Calculated properties

VAu$_2$ [C2/m, no. 12] / MS-B86bl / DOS within ~0.4 eV of E$_F$: 0.765 states/eV per atom
NiPtAl4 [Pmmn], 2 + 2 superlattice / PBEsol / DOS within ~0.4 eV of E$_F$: 0.415 states/eV per atom
NbVC$_2$ [Pmmn, no. 59], m/n superlattice, m = 2, n = 2 / HISS / DOS within ~0.4 eV of E$_F$: 0.331 states/eV per atom
L11 PtAg [R$\bar{3}$m, no. 166] / vdW-DF3-opt1 / DOS within ~0.4 eV of E$_F$: 0.446 states/eV per atom
NbN (niobium(III) nitride) [P$\bar{6}$2m, no. 189] / PBEsol / DOS within ~0.4 eV of E$_F$: 0.173 states/eV per atom
ScZrN2 [P4/mmm] / optB88-vdW / DOS within ~0.4 eV of E$_F$: 0.231 states/eV per atom
CrCu$_3$ [Pm$\bar{3}$m, no. 221] / PBEsol+SOC (remark: not the ground state; doubtful) / DOS within ~0.4 eV of E$_F$: 0.605 states/eV per atom / largest single-site spin moment (m$_{max}$): 3.329 μB / maximum absolute site-resolved orbital moment m$_{orb}$: 0.015 μB
CaRhSi [P4/nmm, no. 129] / rVV10 / DOS within ~0.4 eV of E$_F$: 0.539 states/eV per atom
ordered Mo$_{0.5}$W$_{0.5}$Fe$_3$ [Amm2, no. 38], m/n superlattice, m = 1, n = 1 / PBEsol / DOS within ~0.4 eV of E$_F$: 0.978 states/eV per atom / spin polarization near the Fermi level: -10.47 % / largest single-site spin moment (m$_{max}$): 2.344 μB
ordered Mo$_3$Mg$_{0.5}$Cd$_{0.5}$ [P$\bar{4}$m2, no. 115], m/n superlattice, m = 2, n = 2 / r²SCAN (remark: doubtful: the average over energy may be far from the value at the Fermi level itself, and can even change the other way) / DOS within ~0.4 eV of E$_F$: 0.718 states/eV per atom
CoPdMnNi [R3m, no. 160], m/n superlattice, m = 1, n = 1 / HSE06 (remark: doubtful: it relaxed to a cell whose proportions differ from the given one's by over 8%) / DOS within ~0.4 eV of E$_F$: 0.263 states/eV per atom / spin polarization near the Fermi level: -11.65 % / largest single-site spin moment (m$_{max}$): 4.177 μB
1T-VSeS [P3m1], 1 + 1 superlattice / LDA / DOS within ~0.4 eV of E$_F$: 0.672 states/eV per atom